Calculated properties

r2SCAN meta-GGA run on La6Ni6P17 [I-43m] finished: Fermi-level density of states = 0.21 per eV per atom
r2SCAN meta-GGA run on Sc5MgNi4 [P4/mmm] finished: Fermi-level density of states = 0.67 per eV per atom
r2SCAN meta-GGA run on LaRh2Sb2 [P4/nmm] finished: Fermi-level density of states = 0.58 per eV per atom
r2SCAN meta-GGA run on Ca4Ag2AuIn [R-3m] finished: Fermi-level density of states = 0.42 per eV per atom
r2SCAN meta-GGA run on Nb4Fe4Si7 [I4/mmm] finished: Fermi-level density of states = 0.50 per eV per atom
r2SCAN meta-GGA run on NiPdPtCu [I-4m2] finished: Fermi-level density of states = 0.68 per eV per atom
r2SCAN meta-GGA run on HoCuGe [P6_3/mmc] finished: Fermi-level density of states = 0.27 per eV per atom
r2SCAN meta-GGA run on Y4AsPS2 [P2/m] finished: Fermi-level density of states = 0.32 per eV per atom
r2SCAN meta-GGA run on Ti2MnCu [P4/mmm] finished: Fermi-level density of states = 0.89 per eV per atom
r2SCAN meta-GGA run on AgZn2In2 [P4/mbm] finished: Fermi-level density of states = 0.30 per eV per atom
r2SCAN+U run on Ca15NiIr4O24 [C2] finished: Fermi-level density of states = 0.19 per eV per atom
r2SCAN+rVV10 run on Cs2AuZnO [P21/m] finished: Fermi-level density of states = 0.11 per eV per atom
r2SCAN meta-GGA run on Y2AuZn3 [Fmmm] finished: Fermi-level density of states = 0.59 per eV per atom
r2SCAN meta-GGA run on Li7Sn2 [Cmmm] finished: Fermi-level density of states = 0.14 per eV per atom
r2SCAN+rVV10 run on Fe2VTe3 [P2_1/m] finished: Fermi-level density of states = 0.18 per eV per atom
r2SCAN+rVV10 run on RuSnSb6 [C2/m] finished: Fermi-level density of states = 0.30 per eV per atom
r2SCAN+rVV10 run on Y4Bi3As [Cmmm] finished: Fermi-level density of states = 0.12 per eV per atom
r2SCAN meta-GGA run on BaIr2SnSb [P2_1/m] finished: Fermi-level density of states = 0.70 per eV per atom
r2SCAN+rVV10 run on NaTiVTe4 [P1] finished: Fermi-level density of states = 0.33 per eV per atom
r2SCAN meta-GGA run on Pd6Au2Ga [P4_2/mnm] finished: Fermi-level density of states = 0.42 per eV per atom
r2SCAN+U run on Ba2CaFeO6 [Fm-3m] finished: Fermi-level density of states = 0.44 per eV per atom
r2SCAN meta-GGA run on Mg3Ag4Al4 [Immm] finished: Fermi-level density of states = 0.26 per eV per atom
r2SCAN meta-GGA run on Ni7GaAs2Te2 [I4/mmm] finished: Fermi-level density of states = 0.34 per eV per atom
r2SCAN meta-GGA run on DyNi4B [P6/mmm] finished: Fermi-level density of states = 0.37 per eV per atom